| compound | space group | case | functional | remark | result | experimental value |
|---|---|---|---|---|---|---|
| monoclinic La2 O3 Y1 | C2/m | - | HSE12 | - | near-Fermi-level density of states (DOS, window half-width ≈ 0.4 eV) 0.330 states/eV per atom | - |
| tetragonal Ba4 Ge1 Mn4 Sn3 | I4mm | - | HSE | not the ground state | near-Fermi-level density of states (DOS, window half-width ≈ 0.4 eV) 0.269 states/eV per atom; spin polarisation near the Fermi level -18.54 %; maximum spin magnetic moment on a single atom 4.623 μB | - |
| monoclinic Co1 Cu10 Pt1 | C2/m | P = 6 GPa | r²SCAN | - | near-Fermi-level density of states (DOS, window half-width ≈ 0.4 eV) 0.335 states/eV per atom; spin polarisation near the Fermi level -13.65 %; maximum spin magnetic moment on a single atom 1.873 μB | - |
| monoclinic AuSe (gold monoselenide) | C2/m | - | vdW-DF3-opt2 | - | near-Fermi-level density of states (DOS, window half-width ≈ 0.4 eV) 0.169 states/eV per atom | - |
| trigonal Cd2 In1 Pd9 | P3̄m1 | - | HSE12 | - | near-Fermi-level density of states (DOS, window half-width ≈ 0.4 eV) 0.520 states/eV per atom; formation energy referenced to the Pm3̄m phases of Pd₃In and Pd₃Cd -1.257 meV/atom | - |
| monoclinic Pt1 S1 Te3 Zr1 | Pm | - | HSE06+D3(BJ) | - | near-Fermi-level density of states (DOS, window half-width ≈ 0.4 eV) 0.153 states/eV per atom | - |
| tetragonal Co1 Ni1 S2 | P4̄m2 | +0.5% uniaxial strain parallel to [100] | r2SCAN+rVV10 | - | near-Fermi-level density of states (DOS, window half-width ≈ 0.4 eV) 0.670 states/eV per atom; maximum spin magnetic moment on a single atom 1.862 μB; strain energy Es 0.171 meV/atom; applied uniaxial stress (σ > 0 for tension) 0.604 GPa | - |
| tetragonal Cd1 Cl1 Tl1 | P4/nmm | - | GGA-PBEsol | - | near-Fermi-level density of states (DOS, window half-width ≈ 0.4 eV) 0.113 states/eV per atom; highest phonon frequency at q = 0 for the cell used in the calculation 114.2 cm-1 | - |
| WRu | P-1 | - | r2SCAN-L | - | near-Fermi-level density of states (DOS, window half-width ≈ 0.4 eV) 0.781 states/eV per atom | - |
| hexagonal Hf2 N6 Nb1 Zr3 | P6̄2m | - | GGA-PBEsol | - | near-Fermi-level density of states (DOS, window half-width ≈ 0.4 eV) 0.317 states/eV per atom; arithmetic mean of the Voigt and Reuss shear moduli 160.9 GPa; E_Hill 405.1 GPa; C11 529.8 GPa; C12 154.0 GPa; C13 147.8 GPa | - |
| AlB2-type manganese diboride | P6/mmm | -0.75% uniaxial strain parallel to [11̄00] | HSE | - | near-Fermi-level density of states (DOS, window half-width ≈ 0.4 eV) 0.086 states/eV per atom; highest phonon frequency at q = 0 for the cell used in the calculation 944.1 cm-1; maximum spin magnetic moment on a single atom 3.602 μB; strain energy Es 0.687 meV/atom; applied uniaxial stress (σ > 0 for tension) -3.653 GPa | unstrained MnB2 (P6/mmm): ordered moment 2.6 μB (for Mn, 77 K) |
| Sr4Ir4CdInSi2 | I4mm | - | vdW-DF3-opt1 | - | near-Fermi-level density of states (DOS, window half-width ≈ 0.4 eV) 0.425 states/eV per atom | - |
| L12 Pt₃Ni | - | - | GGA-PBEsol | - | near-Fermi-level density of states (DOS, window half-width ≈ 0.4 eV) 1.467 states/eV per atom; spin polarisation near the Fermi level -26.18 %; highest phonon frequency at q = 0 for the cell used in the calculation 234.6 cm-1; maximum spin magnetic moment on a single atom 0.629 μB | - |
| Mo3SnS7Te | P3m1 | -0.5% uniaxial strain along [1-100] | optB88-vdW | - | near-Fermi-level density of states (DOS, window half-width ≈ 0.4 eV) 0.096 states/eV per atom | - |
| triclinic ordered Ta₀.₂Nb₀.₈ | P1̄ | - | r²SCAN | - | near-Fermi-level density of states (DOS, window half-width ≈ 0.4 eV) 1.361 states/eV per atom; highest phonon frequency at q = 0 for the cell used in the calculation 190.9 cm-1 | - |
| orthorhombic Ba1 Cu2 Mg2 | Fmmm | - | MS0 | - | near-Fermi-level density of states (DOS, window half-width ≈ 0.4 eV) 0.542 states/eV per atom | - |
| trigonal C1 N5 Nb4 V2 | P3m1 | - | GGA-PBEsol | - | near-Fermi-level density of states (DOS, window half-width ≈ 0.4 eV) 0.362 states/eV per atom; arithmetic mean of the Voigt and Reuss shear moduli 190.3 GPa; E_Hill 479.0 GPa; C11 593.2 GPa; C12 203.2 GPa; C13 178.5 GPa | - |
| tetragonal Al6 Ir4 Nb1 Ta1 | I4/mmm | - | HSE | - | near-Fermi-level density of states (DOS, window half-width ≈ 0.4 eV) 0.178 states/eV per atom | - |
| orthorhombic Ag1 Ca2 In4 Pt1 | Amm2 | - | SG4 | - | near-Fermi-level density of states (DOS, window half-width ≈ 0.4 eV) 0.382 states/eV per atom | - |
| monoclinic Ge2 Hf1 La2 Zr1 | C2/m | - | HSE12s | - | near-Fermi-level density of states (DOS, window half-width ≈ 0.4 eV) 1.060 states/eV per atom; formation energy referenced to the I4/mmm phases of LaZrGe and LaHfGe -0.913 meV/atom | - |
| orthorhombic Co2 Gd1 Ir1 Pt2 | Imma | - | r²SCAN | - | near-Fermi-level density of states (DOS, window half-width ≈ 0.4 eV) 0.806 states/eV per atom; spin polarisation near the Fermi level -39.05 %; maximum spin magnetic moment on a single atom 6.970 μB | - |
| hexagonal Bi1 Ca1 | P6₃/mmc | - | BEEF-vdW | - | near-Fermi-level density of states (DOS, window half-width ≈ 0.4 eV) 0.388 states/eV per atom | - |
| Sr2AgAu3Al6 | P-6m2 | - | GGA-PBEsol | - | near-Fermi-level density of states (DOS, window half-width ≈ 0.4 eV) 0.327 states/eV per atom; arithmetic mean of the Voigt and Reuss shear moduli 46.12 GPa; E_Hill 117.2 GPa; highest phonon frequency at q = 0 for the cell used in the calculation 369.6 cm-1; formation energy referenced to the P6/mmm phases of SrAg₂Al₃ and SrAu₂Al₃ -1.08 meV/atom; Poisson's ratio (Voigt–Reuss–Hill average) 0.270 | - |
| rhombohedral Re4 S4 Se1 Te3 | R3m | (0001) biaxial strain, ε = +0.5% | rev-vdW-DF2 | - | near-Fermi-level density of states (DOS, window half-width ≈ 0.4 eV) 0.120 states/eV per atom; strain energy Es 0.569 meV/atom; half-trace of the in-plane stress tensor (compression negative) 0.866 GPa | - |